{"formula": "hafnium diboride", "sg": "#191", "case": "vacancy-assisted tantalum migration, substitutional on the Hf site, paired with a Hf vacancy, chemical potentials limited by the elemental phases or spontaneous vacancy formation, competing compounds neglected", "xc": "DFT-r2SCAN", "remark": "this method missed its lab check; may not be converged with the cell's size; diffusion in real samples may be far faster", "activation energy for diffusion including vacancy formation in the hafnium-rich limit [eV]": 11.61, "activation energy for diffusion including vacancy formation in the boron-rich limit [eV]": 8.40}
{"formula": "amorphous In-Zn oxide (In:Zn = 1:1)", "case": "O atom (bonded to 4 Zn; 2.66 Å from the defect) at an O vacancy holding one H (charge -1; as H on metal; the missing O was bonded to 1 In and 2 Zn; nearest metals Zn at 1.7 Å, In at 1.9 Å, Zn at 2.0 Å, Zn at 3.1 Å and Zn at 3.4 Å)", "xc": "DFT-r2SCAN", "remark": "such values missed their lab check; a learned potential made the glass; it may ionize in a larger cell; metals trap two of the electrons, and in HSE06 such forms are almost never as stable as charge +1", "¹⁷O C_Q [MHz]": 2.48, "ηQ": 0.45}
{"formula": "single Al adatom at an Mg-substituted A-type step of Al(111), with every second edge atom replaced by Mg", "xc": "transition-state theory on RPBE with r2SCAN+rVV10's prefactor", "remark": "the same calculation in r2SCAN+rVV10 missed its lab check on barriers; the adatom is metastable, as it's lower once it enters or rearranges the surface; the added element's arrangement is assumed", "adatom jump rate per path on the terrace at 25 °C [s⁻¹]": 1.1e+11}
{"formula": "entrance-channel complex of the gas-phase SnH₃(CH₃) + BH₃ → SnH₄ + BH₂CH₃ exchange reaction", "case": "in the singlet electronic state", "xc": "ωB97X-D3(BJ)", "d(B–C) for the bond formed by the reaction [Å]": 3.43, "Mayer bond order of the new B–C bond made by the reaction": 0.00}
{"formula": "amorphous indium gallium zinc oxide with an atomic ratio of In:Ga:Zn = 1:2:1", "case": "Ga atom (bonded to 4 O; to 5 O without the defect; 2.38 Å from the defect) at an O vacancy (charge 0; the missing O was bonded to 2 Ga and 2 Zn; nearest metals Ga at 1.3 Å, Zn at 1.8 Å, Zn at 2.0 Å, Ga at 2.4 Å and Ga at 3.2 Å)", "xc": "LAK on r2SCAN geometries", "remark": "such values missed their lab check; a learned potential made the glass; includes a lasting rearrangement of the glass", "quadrupole interaction constant C_Q of the ⁷¹Ga nucleus [MHz]": 27.0}
{"formula": "the reaction (Cp)* → cyclo[CCHCHCHCH]* + H* on Ni-terminated δ-Ni2Si(100) (axes b < a < c) precovered with 15.3 Si per nm²", "case": "1.05 nm² cell", "xc": "r2SCAN+rVV10//rev-vdW-DF2", "remark": "the same calculation in rev-vdW-DF2 missed its lab check on clean surfaces' barriers; the surface itself rearranges; the barrier may be too high, as the path starts above the reactants' lowest state", "ETS − EIS, with the adsorbed reactant as initial state [eV]": 1.39}
{"formula": "decomposition of adsorbed MoP(PF₃) to adsorbed MoP and PF₃ over the Mo/N-terminated (001) surface of β-Mo₂N", "xc": "RPBE//rev-vdW-DF2", "remark": "this method puts whole depositions too far uphill", "reaction energy with each species adsorbed separately [eV]": 0.23}
{"formula": "indium gallium oxide (amorphous, 1 In per 5 Ga)", "case": "Ga atom (bonded to 4 O at 1.81 to 1.90 Å), melt-quench model no. 6, without defects", "xc": "HSE06 on r2SCAN geometries", "remark": "such values missed their lab check; a learned potential made the glass", "quadrupole interaction constant C_Q of the ⁷¹Ga nucleus [MHz]": -20.7}
{"formula": "iridium", "sg": "#225", "case": "solute element Cu at the (111)-oriented free surface, surface: vicinal (332) (unreconstructed), step: B (close-packed, triangular microfacet), terrace width: 12.5 Å, line density: 1 Cu/8.1 Å of step, site: substitutional Cu_Ir in the step edge", "xc": "DFT-PBEsol", "remark": "converged only to about 0.04 eV", "ΔΦ relative to the clean surface [eV]": -0.08}
{"formula": "the reaction Rh(acac)(CO)2* → Rh(CO)2* + acac* on Rh(211) precovered with 11.2 B per nm²", "case": "1.78 nm² cell, acac: acetylacetonate", "xc": "rev-vdW-DF2", "remark": "this method missed its lab check on clean surfaces' barriers; no saddle, and the path may rise further", "peak energy of the proposed reaction pathway with respect to the gaseous reactant [eV]": -2.55}
{"formula": "monoclinic P21/c ZrO₂ with 12.5% cation-site Y doping and 3.12% of O sites vacant for charge compensation", "case": "0% biaxial strain relative to the polar phase's (001) plane, lowest-energy orientation for this phase, one Zr₂₈Y₄O₆₂ SQS cell", "xc": "r2SCAN+rVV10", "effective coordination number of Y": 6.6, "mean bond length at Y sites [Å]": 2.279, "effective coordination number of Zr": 6.5, "mean bond length at Zr sites [Å]": 2.134, "effective coordination number of O": 3.4, "mean bond length at O sites [Å]": 2.146}
{"formula": "gallium(III) nitride", "case": "sodium dopant on a gallium site (NaGa), charge 0, Cs but nearly C3v symmetry, local vibrational mode: the 2nd highest of 4, mainly a stretch of N-Na, in a phonon gap", "xc": "RPBE at r2SCAN's lattice", "remark": "its lab check passed, but had no case like this", "ν_harm [cm-1]": 475}
{"formula": "the reaction Al(CH3)Cl2* → AlCl2* + CH3* on Al/Cu-terminated η2-CuAl(001) (axes b < c < a)", "xc": "optB88-vdW//rev-vdW-DF2", "remark": "this method puts whole depositions too far uphill", "reaction energy with each species adsorbed separately [eV]": 0.28}
{"formula": "alpha-quartz GeO2", "sg": "P3121", "case": "vacancy of O next to interstitial H, charge +1, C1 symmetry, local vibrational mode: the 4th highest of 4, mostly of atoms other than the defect's H, in a phonon gap", "xc": "DFT-r2SCAN", "remark": "its lab check passed, but had no case like this", "ν_harm [cm-1]": 419, "harmonic frequency with the defect's H replaced by D [cm-1]": 410, "harmonic LVM frequency with one ¹⁶O located 1.00 Å from the defect H replaced by ¹⁸O [cm-1]": 404}
{"formula": "silicon", "case": "sodium interstitial complexed with substitutional gold (Naᵢ–Au_Si), charge +1, spin 1/2, about Cs symmetry, nucleus: Si with 3 Si at 2.28 to 2.47 Å, 1 Au at 2.49 Å and 1 Na at 2.57 Å, 3.84 Å from the atom with the most spin", "xc": "DFT-HSE06", "remark": "the ground state is unsure; rough, as it's sensitive to the k-mesh; the isotropic part lacks core polarization", "A_iso(²⁹Si) [MHz]": 26.2, "anisotropic ²⁹Si hyperfine constant b (A∥ = a + 2b) [MHz]": 4.12}
{"formula": "an O vacancy with added S near the interface of amorphous Al2O3 on amorphous In3GaZn2O8", "case": "0.4 Å into the amorphous Al2O3 from interface 1", "xc": "DFT-HSE06", "remark": "one site in one model; a lower structure may be missing; the passivant doesn't stay bonded at the defect; its depth differs with its charge; not checked against measurements", "energy of the passivation reaction exchanging atoms with orthorhombic S₈ (negative if exothermic), Fermi energy at mid-gap of amorphous In₃GaZn₂O₈ [eV]": 0.62, "H₂S passivation energy with H₂ as by-product, negative when exothermic, Fermi level mid-gap in amorphous In₃GaZn₂O₈ [eV]": 1.04}
{"formula": "a shorted capacitor of polar (Pca21) HfO2 (001) between Rh(110) electrodes", "case": "8 cation planes thick, fcc Rh strained to fit the film, abrupt single-domain model, polarization counted from cubic fluorite, polarized from bottom to top, with one O moved from the film's outermost layer into the electrode at the top interface, one per 79 Å², neutral cell, planes counted from the interface that the polarization points away from", "xc": "r2SCAN+rVV10", "remark": "not checked against measurements", "average cation Bader charge in cation layer 7 [e]": 2.65, "average cation Bader charge in cation layer 8 [e]": 2.37}
{"formula": "bare wurtzite ZnO(10-10)", "case": "ordered monolayer of the sulfonic acid C8H18O3S (R-SO3H → RSO3* + H*, R = octyl, H* on a surface anion), 2.98 molecules per nm², 1 per cell", "xc": "rev-vdW-DF2", "remark": "this kind of calculation missed its lab check; such tilts were far too large", "off-normal tilt of the molecular chains [°]": 54}
{"formula": "indium(III) phosphide", "case": "rhodium dopant on an indium site (RhIn), net spin moment: 1 μB for charge +1, 2 μB for charge 0", "xc": "HISS", "remark": "the spin is unsure; such barriers missed their lab check, and real ones can be far lower", "non-radiative electron-capture barrier by Marcus theory, starting from charge state +1 [eV]": 1.14, "Marcus hole-capture barrier, q = 0 [eV]": 0.08}
{"formula": "HCOOH(ads) → CHOH(ads) + O(ads) on chd-precovered (1.3 nm⁻²) Ru(0001)", "case": "1.59 nm² cell, chd: 1,3-cyclohexadiene", "xc": "RPBE//rev-vdW-DF2", "remark": "the search may have missed a lower arrangement of the layer; any barrier to entering the layer is left out", "ETS relative to the gas-phase reactant [eV]": 0.88}
{"formula": "Pca2₁ HfO₂ with 6.25% Ca on cation sites, compensated by vacancies on 3.12% of O sites", "case": "(111) epitaxial film, 0% biaxial strain, alloy modeled by one Hf₃₀Ca₂O₆₂ SQS", "xc": "r2SCAN+rVV10", "mean polar shift of the anions from ideal fluorite positions [Å]": 0.266}
{"formula": "interstitial H atom near the interface of In₀.₅Ga₀.₅P strained in-plane to GaAs(001)", "case": "depth 0.4 Å in GaAs from interface 1, P-bonded (1) at charge +1, Ga-bonded (1) at charge -1", "xc": "HISS", "remark": "one site in one model; shallow levels aren't counted; its depth differs with its charge", "stable defect charge at EF − EV = 0, with EV that of GaAs [e]": 1, "equilibrium charge state with EF at the conduction band edge of GaAs [e]": -1}
{"formula": "clean monoclinic HfO₂(001)", "case": "ordered monolayer of the carboxylic acid C7HF5O2 (R-COOH → RCOO* + H*, R = pentafluorophenyl, H* on a surface anion), surface density 1.9 molecules per nm², 1 in each cell", "xc": "r2SCAN+rVV10 on rev-vdW-DF2 geometries", "remark": "this kind of calculation missed its lab check; such changes were mostly too negative; the surface may rebuild to a lower form; the reference surface relaxed to a lower form", "WF shift vs. uncoated substrate (flat-band vacuum-level step) [eV]": -0.97}
{"formula": "a-InGaZnO₄ terminated by OH at an areal density of 6.9 nm⁻²", "case": "band of the symmetric Si-H stretch of SiH2 bonded to two O (one mode per cell) at the reacting site after the step O-SiH3* + H2O → O-SiH2(OH)* + H2 (earlier: SiH3(NiPr2) binds at O-H and loses NiPr2 as HNiPr2), slab model with a cell area of 1.2 nm²", "xc": "r2SCAN+rVV10", "remark": "not checked against measurements; one small patch, and a learned potential made the glass; the product may have lower forms", "surface-normal component of the infrared intensity per cell [km/mol]": 4.4}